DFT results

compound  case  theory  remark  result
an extra O atom in amorphous W4N  mean over cells, without zero-point energy  r2SCAN meta-GGA  not checked against measurements; for H in metallic glasses such barriers are mostly above the measured ones; a learned potential made the glass  per-atom permeation barrier with respect to gaseous triplet O2 -0.62 eV
amorphous Si3N4 surface with 4.3 NH2 nm⁻² and 4.3 NH nm⁻²  reaction NH2* + ethanedithiol → C2H5S2* + NH3 (ethanedithiol = 1,2-ethanedithiol), lateral cell area: 1.16 nm²  r2SCAN+rVV10  one patch of a glass that a learned potential made; the saddle covers only part of the step; the slab has a lower form  Bader charge on the reacting Si atom in the transition state 3.09 e; Bader charge on the reacting N atom in the transition state -1.41 e; Bader charge on the reacting S atom in the transition state -0.58 e; Bader charge on the reacting H atom in the transition state 0.43 e
reaction in which the F⁻ anion, accompanied by the NH4⁺ cation, splits the Si–O bond of Si(OSiH3)2(CH3)–OSiH3 (a cluster model of a low-dielectric-constant organosilicate) in water  3 more waters included explicitly, 1 mol dm⁻³ etchant with its components already associated, proceeds associatively  ωB97M-V/SMD//B3LYP-D4  this method missed its lab check  contribution of the gas-phase electronic energy to Δ‡G at T = 25 °C -19.4 kJ mol⁻¹; continuum solvation correction ΔΔG_solv to the free-energy barrier at 25 °C 23.3 kJ mol⁻¹; zero-point component ΔE_ZPE of the Gibbs activation energy at 25 °C 9.7 kJ mol⁻¹; thermal enthalpy contribution to the Gibbs free energy of activation at 25 °C -3.0 kJ mol⁻¹; entropic contribution (−TΔS‡) to the Gibbs free energy of activation at 25 °C 65.4 kJ mol⁻¹
HfCp(NMe2)3 adsorbed on W(110), with half a layer of O in threefold hollows (2×1)  adsorbed without dissociation, 0.88/nm²  rev-vdW-DF2  not checked against measurements; at best metastable, as a reacted form is lower in r2SCAN+rVV10  ΔE_ads (negative means binding) -1.24 eV